DFT results

The (021) facet of BaRh$_{2}$Si$_{9}$ (space group C2/c, no. 15) (Si-terminated, with BaRh beneath) was studied in r²SCAN, where its theoretical forbidden gap width at the crystal surface equals 0.00 eV.